Computed values

rhombohedral chromium thallium fluoride (CrTlF6) (R-3, No. 148), at the lattice parameters of MoTlF6 by HSE06 → magnetic moment 0.12 μB per atom
MnAu3In (P21/m) by HSE06 → magnetic moment 0.90 μB per atom
L12 Pd3Fe, -1.6% strain applied along the [110] axis by r2SCAN → magnetic moment 1.11 μB per atom; vs experiment: unstrained Pd3Fe (Cu3Au type, Pm-3m): saturation moment per atom = 1 μB (approximate value)
cubic cesium potassium titanium fluoride (Cs2KTiF6) (Fm-3m, No. 225), (111)-plane biaxial strain: -2.25% by LDA → magnetic moment 0.10 μB per atom
rhombohedral copper germanate (R3c, No. 161) by LDA (remark: doubtful: the run may have ended in a false, metastable or unconverged electronic or spin state) → magnetic moment 0.00 μB per atom
monoclinic lithium scandium osmium oxide (LiSc2OsO6) (P2_1/c, No. 14), +1.5% biaxial strain parallel to (001), zero out-of-plane strain by HSE06 → magnetic moment 0.30 μB per atom
tetragonal Co2PtNi intermetallic (P4/mmm, No. 123) by PBEsol+SOC → magnetic moment 1.13 μB per atom
cubic barium vanadium sulfide (Pm-3m, No. 221), at 4 GPa by mBEEF (remark: doubtful) → magnetic moment 0.20 μB per atom
tetragonal PtCo4Ru2GeSi4 (I4mm, No. 107) by r2SCAN → magnetic moment 0.29 μB per atom
orthorhombic potassium iron selenide (K2FeSe2) (Ibam, No. 72) by HISS (remark: doubtful: it relaxed to a cell whose proportions differ from the given one's by over 8%) → magnetic moment 0.80 μB per atom
tetragonal CrNi2Al3 intermetallic (P4/mmm, No. 123) by PBEsol (remark: not the ground state) → magnetic moment 0.00 μB per atom
monoclinic CrAsS4 (C2/m, No. 12), starting from the C2 structure by rVV10 → magnetic moment 0.49 μB per atom